Al2 Ni1, (100)-oriented slab, ~8 Å thick ({100} of the parent tetragonal lattice) by DFT-HSE06 → DOS near E$_{F}$ (about ±0.2 eV) 0.191 states/eV per atom
In2 S2 Se1, 2D form by DFT-r2SCAN → EA 5.8 eV
Li4 N2 Zn1(11$\bar{2}$0) slab [R$\bar{3}$m], 3.6-Å-thick slab by DFT-HSE06 → EA 1.9 eV
Co5 Ni1 Se8 [I$\bar{4}$m2], neutral interstitial O (O$_{i}$), simulation box of 28 atoms by BLYP → DOS near E$_{F}$ (about ±0.4 eV) 0.624 states/eV per atom
Ga1 Sb3 Zr2 [P$\bar{4}$m2], W substituting for Zr (W$_{Zr}$), on 1 of 8 sublattice sites by DFT-HSE06 → DOS near E$_{F}$ (about ±0.4 eV) 0.290 states/eV per atom
YAgAl [P31m], Pb substituting for Ag (next to 6 Al and 3 Y), 1 in 9 by DFT (LDA) → DOS near E$_{F}$ (about ±0.4 eV) 0.507 states/eV per atom
Cr1 I6 Li1 Rb2(10$\bar{1}$0) slab [P$\bar{3}$m1], 20.5-Å-thick slab by DFT-r2SCAN → largest single-site spin moment (m$_{max}$) 3.194 Bohr magnetons
Mn7P4 [P-6m2], neutral Mn vacancy (11-fold site), 33-atom cell, P-rich by DFT-HSE06 (remark: doubtful: it includes the strain energy of another functional's geometry) → formation energy 0.8 eV
BSe (boron monoselenide) [Fmm2] by DFT (LDA) (remark: doubtful) → electron effective mass m* 0.37 m_0
Ag1 F4 Sc1(010) slab [P2$_{1}$/c], 5.2-Å-thick slab by HISS → EA 2.5 eV
Ge1 S1 Se7 Sn3 [P3m1], Bi substituting for Se (Bi$_{Se}$) (site 6 of 7), on 1 of 21 sublattice sites by r2SCAN+D3(BJ) → lattice parameter a 3.751 Å, lattice parameter c 24.92 Å, mean dopant-site bond length (CN = 3) 2.929 Å, relative change in volume per atom 1.319 %
La4Ti2N4Te3S [Amm2] by DFT-r2SCAN → formation energy from the elements -1.9 eV per atom
SrCa2Al [P4mm], (110) surface, 8.2 Å film by DFT-PBEsol → surface energy γ 0.6 J/m^2
Hf4 Ru5 Y1(110) slab [P4/mmm], 6.9-Å-thick slab by HSE03 → DOS near E$_{F}$ (about ±0.2 eV) 0.669 states/eV per atom
P1 Pt3 Y1 [I4mm], neutral Y antisite on the Pt site (Y$_{Pt}$) (12-fold site), 25-atom supercell, referenced to the pure elements by PET-OMAD-S (machine-learned potential) → formation energy 0.0 eV
B1 yttrium monoselenide by DFT-r2SCAN → DOS near E$_{F}$ (about ±0.4 eV) 0.451 states/eV per atom
Sc6Ag5Sn, (001) film, about 7 Å thick ({110} on the underlying cubic axes) by DFT-r2SCAN → DOS near E$_{F}$ (about ±0.2 eV) 0.956 states/eV per atom
MgGeP2 [I-42d], Pb substituting for Ge, 25% Pb by revTPSS → calculated largest gap near E$_{F}$ 1.216 eV, calculated HOMO-LUMO gap 1.216 eV [experimental value: undoped MgGeP2 (sphalerite, F-43m): band gap 2.0 eV]
Hf1 Li1 N3 Zr1 [C2/m] by DFT (LDA) (remark: doubtful: it includes the strain energy of another functional's geometry) → ΔE$_{mix}$ vs. P$\bar{3}$m1 LiHf$_{2}$N$_{3}$ and P$\bar{3}$m1 LiZr$_{2}$N$_{3}$ 1.969 meV per atom
Mo1 Ni4 Pt1 [F$\bar{4}$3m], Cu substituting for Ni (Cu$_{Ni}$), on 1 of 16 sublattice sites by HSEsol → DOS near E$_{F}$ (about ±0.4 eV) 0.547 states/eV per atom
Sc1 Sn1 Zn1(010) slab [Pnma], 6.4-Å-thick slab by DFT-HSE06 → DOS near E$_{F}$ (about ±0.2 eV) 0.508 states/eV per atom
C3 Ga2 Hf8 N3 [P$\bar{3}$m1], neutral N-site vacancy (V$_{N}$) (site 2 of 2), 48-atom supercell, referenced to the pure elements by DFT-PBEsol → formation energy 4.3 eV
NbCr2Se6 [C2/m] by HISS → calculated E$_{gap}$ 0.0 eV
Al1 O9 Sr3 Ti2 [P$\bar{3}$m1] by PBEsol+U → DOS near E$_{F}$ (about ±0.4 eV) 0.368 states/eV per atom